DFT-PBE run on HfCo6Ge6 (space group P6/mmm), -2.4% uniaxial strain along [1-100], other dimensions held finished: density of states within about 0.4 eV of the Fermi level = 0.719 states/eV per atom, energy relative to the unstrained cell = 7.766 meV/atom, uniaxial stress, positive in tension = -7.827 GPa
DFT-r2SCAN run on ThCoZn4 (space group Cmcm) finished: density of states within about 0.4 eV of the Fermi level = 0.667 states/eV per atom
revTPSS run on SiSn (space group Cm) (remark: doubtful) finished: density of states within about 0.4 eV of the Fermi level = 0.432 states/eV per atom
DFT-PBE run on Ti12In2TlSn (space group P-6m2), +0.75% axial strain in the [0001] direction finished: density of states within about 0.4 eV of the Fermi level = 1.187 states/eV per atom